DFT results

orthorhombic Ba2AuSbS4 (Pmmm, No. 47), external pressure of 0.5 GPa by PBE (remark: doubtful: it relaxed to a cell whose proportions differ from the given one's by over 8%) => N(E) within ~0.2 eV of EF 0.128 states/eV per atom
trigonal TiMo3CN3 (P3m1, No. 156), (0001) plane strained biaxially by +1.6% by LAK => N(E) within ~0.2 eV of EF 0.341 states/eV per atom
MoReS4, sheet, +3% biaxial strain in its plane by PBE => N(E) within ~0.2 eV of EF 0.576 states/eV per atom, E_strain 11.48 meV per atom, mean normal membrane stress (tension positive) 2.181 N/m
Ge4SSe2Te (Pmm2) by PBEsol => N(E) within ~0.2 eV of EF 0.018 states/eV per atom
La2PtAlPb2 (Imm2) by r2SCAN => N(E) within ~0.2 eV of EF 0.581 states/eV per atom
TaSnSe4 (P-3m1), on the lattice of VSnSe4 by PBE+D3(BJ) => N(E) within ~0.2 eV of EF 0.332 states/eV per atom
Ti4CN (I-4m2), -0.5% biaxial strain in the (001) plane by rSCAN => N(E) within ~0.2 eV of EF 0.472 states/eV per atom, E_strain 0.988 meV per atom, average in-plane stress (tensile positive) -2.354 GPa
rhombohedral VNbCB (R3m, No. 160) by LDA (remark: doubtful: the average over energy may be far from the value at the Fermi level itself, and can even change the other way) => N(E) within ~0.2 eV of EF 0.458 states/eV per atom
hexagonal BiSbTe4 (P-6m2, No. 187) by PBE+D3(BJ) => N(E) within ~0.2 eV of EF 0.703 states/eV per atom
orthorhombic ordered Hf0.25Ti0.75 (Imm2, No. 44) by PBEsol => N(E) within ~0.2 eV of EF 1.060 states/eV per atom, mean Fermi speed 2.623 10⁵ m/s
tetragonal FeCoPt2 (I-4m2, No. 119), lattice parameters set to FeCoNi2 values by AM05 => N(E) within ~0.2 eV of EF 1.169 states/eV per atom, mean Fermi speed 2.725 10⁵ m/s, spin polarisation near the Fermi level 5.15 %, largest on-site spin moment 2.325 μB
hexagonal RbCuAl2O4 (P-6m2, No. 187), external pressure of 9 GPa by optB86b-vdW+U => N(E) within ~0.2 eV of EF 0.135 states/eV per atom
orthorhombic TaNbV2Si4 (Pmmm, No. 47), external pressure of 2.5 GPa by PBE => N(E) within ~0.2 eV of EF 0.609 states/eV per atom
ReSSe (P63mc) by LDA (VWN) => N(E) within ~0.2 eV of EF 0.719 states/eV per atom
monoclinic CoNi3Ge2Si2 (Pm, No. 6), +6.75% shear deformation between [001] and [010] by r2SCAN+SOC => N(E) within ~0.2 eV of EF 0.279 states/eV per atom
tetragonal Al2PbSnO6 (P4/mmm, No. 123) by PBEsol (remark: doubtful) => N(E) within ~0.2 eV of EF 0.337 states/eV per atom
HfNbCN (P4/mmm) by r2SCAN => N(E) within ~0.2 eV of EF 0.340 states/eV per atom, mean Fermi speed 8.513 10⁵ m/s
LaPd2As2 (I4/mmm) by PBE => N(E) within ~0.2 eV of EF 0.337 states/eV per atom
hexagonal iron(II) sulfide (FeS) (P6_3/mmc, No. 194) by PBEsol => N(E) within ~0.2 eV of EF 0.994 states/eV per atom, mean Fermi speed 2.704 10⁵ m/s
rhombohedral MnCoPt6 (R-3m, No. 166) by PBE => N(E) within ~0.2 eV of EF 1.234 states/eV per atom, spin polarisation near the Fermi level -23.71 %, largest on-site spin moment 3.839 μB
orthorhombic LaHfCoAu (Amm2, No. 38) by AM05 => N(E) within ~0.2 eV of EF 0.808 states/eV per atom, mean Fermi speed 3.403 10⁵ m/s
PdTe2 (P-3m1) by r2SCAN => N(E) within ~0.2 eV of EF 0.454 states/eV per atom, mean Fermi speed 6.496 10⁵ m/s
tetragonal Zn4PtSeTe4 (P4mm, No. 99) by PW91 (remark: doubtful) => N(E) within ~0.2 eV of EF 0.369 states/eV per atom
ReSeTe, two-dimensional crystal by r2SCAN+SOC => N(E) within ~0.2 eV of EF 0.590 states/eV per atom
monoclinic CoFe3B4 (Pm, No. 6), (010) plane strained biaxially by -1.2% by PBEsol => N(E) within ~0.2 eV of EF 0.723 states/eV per atom, spin polarisation near the Fermi level -74.31 %, largest on-site spin moment 1.179 μB
hexagonal vanadium nitride (VN) (P6_3/mmc, No. 194), (0001) plane strained biaxially by -1% by LDA => N(E) within ~0.2 eV of EF 0.410 states/eV per atom, mean Fermi speed 2.911 10⁵ m/s, E_strain 3.325 meV per atom, average in-plane stress (tensile positive) -7.463 GPa
orthorhombic W3GeSi5 (Fmm2, No. 42), external pressure of 16 GPa by PBEsol => N(E) within ~0.2 eV of EF 0.081 states/eV per atom
tetragonal lithium peroxide (LiO) (P4_2/mmc, No. 131) by PBEsol => N(E) within ~0.2 eV of EF 0.411 states/eV per atom
Co2PtAl4 (Cm) by WC => N(E) within ~0.2 eV of EF 0.600 states/eV per atom, spin polarisation near the Fermi level -33.52 %, largest on-site spin moment 0.594 μB
ScMoMnCo (P4mm) by PBE => N(E) within ~0.2 eV of EF 0.866 states/eV per atom, mean Fermi speed 2.140 10⁵ m/s, spin polarisation near the Fermi level 68.77 %, largest on-site spin moment 1.064 μB
MoAg (P4/mmm), -1.2% biaxial strain in the (001) plane by LDA => N(E) within ~0.2 eV of EF 0.620 states/eV per atom, mean Fermi speed 6.193 10⁵ m/s, average in-plane stress (tensile positive) -5.423 GPa
rutile tungsten dioxide (P4_2/mnm, No. 136) by rSCAN (remark: doubtful: the average over energy may be far from the value at the Fermi level itself, and can even change the other way) => N(E) within ~0.2 eV of EF 0.294 states/eV per atom